Al2GaP3 in Cc, no. 9 by derived from G₀W₀@HSE06 => G0W0 correction to the HSE06 band gap 0.45 eV
AlZnSbTe in P3m1, no. 156 by derived from G₀W₀@HSE06 => G0W0 correction to the HSE06 band gap 0.32 eV
zinc-blende ZnSe in F-43m by derived from G₀W₀@HSE06 => G0W0 correction to the HSE06 band gap 0.58 eV
LaBaF5 in C2/c, no. 15 by derived from G₀W₀@HSE06 => G0W0 correction to the HSE06 band gap 2.23 eV